{"compound": "Fe4Cu3GdO12", "space_group": "Im-3", "method": "r2SCAN+U", "energy above the hull (EAH) [meV atom⁻¹]": 13, "ρ [g cm⁻³]": 6.31}
{"compound": "C6H8Cl2N2O2Zn", "space_group": "Pc", "system": "p-type conduction", "method": "r2SCAN + SOC", "remark": "The holes are so heavy that they may hop rather than move in bands, which the calculation assumes", "S (900 K, doping 1e+18 cm⁻³) [μV K⁻¹]": 780, "S (900 K, doping 1e+19 cm⁻³) [μV K⁻¹]": 582, "S (900 K, doping 1e+20 cm⁻³) [μV K⁻¹]": 382, "S (900 K, doping 1e+21 cm⁻³) [μV K⁻¹]": 176}